DFT results

At the PET-OMat-S (machine-learned potential) level, a neutral missing Nb atom (site 1 of 5) in CN₅Nb₅W (space group #8) (36-atom supercell, elemental reference states) shows an E_f of 1.60 eV. At the SCAN+rVV10 level, a neutral missing Sc atom in Al₃N₆Sc₂Y (space group #164) (48-atom supercell, elemental reference states) (remark: doubtful: it includes the strain energy of another functional's geometry) shows an E_f of 9.75 eV. According to PBEsol, a neutral Hf-on-Ni antisite in HfRhNiSn (space group F-43m) (32-atom cell, from the pure elements) has an E_f of 1.05 eV. At the HSE06 level, neutral C in an interstitial position in Co₃Mo₄ (space group #65) (28-atom supercell, Co-rich conditions) (remark: doubtful: it includes the strain energy of another functional's geometry) shows an E_f of 0.60 eV. At the HSE06 level, the neutral Mg self-interstitial in MgPt₂Si₂Sr (space group #164) (54-atom supercell, elemental reference states) (remark: doubtful: it includes the strain energy of another functional's geometry) shows an E_f of 2.07 eV. At the r2SCAN level, a neutral Zn vacancy (site 2 of 2) in Mg3CdZn2S6 (space group R3m) (48-atom cell, from the pure elements) shows an E_f of 4.57 eV. At the r2SCAN level, a neutral missing Pd atom (site 1 of 3) in Ca₄Pd₃Rh (space group #123) (32-atom supercell, elemental reference states) shows an E_f of 0.91 eV. At the r2SCAN+SOC level, a neutral missing Ti atom in AlHfNTi₂ (space group #63) (30-atom supercell, elemental reference states) (remark: doubtful: it includes the strain energy of another functional's geometry) shows an E_f of 3.51 eV. At the MACE-MPA-0 (machine-learned potential) level, a neutral Au antisite on the Te site in AgAlAu₂Te₄ (space group #121) (32-atom supercell, elemental reference states) shows an E_f of 1.03 eV. According to r2SCAN, a neutral Ge antisite on the Si site (site 4 of 4) in Ge₈Si₇Sn (space group #111) (32-atom supercell, elemental reference states) has an E_f of 0.00 eV. According to PET-OMat-S (machine-learned potential), a neutral missing Sc atom (site 3 of 3) in InN₆Sc₃Y₂ (space group #5) (36-atom supercell, elemental reference states) has an E_f of 8.43 eV. According to mBEEF, a neutral Si antisite on the Cd site (site 1 of 2) in Cd₄GeO₈Si (space group #10) (28-atom supercell, elemental reference states) (remark: doubtful: it includes the strain energy of another functional's geometry) has an E_f of 0.45 eV.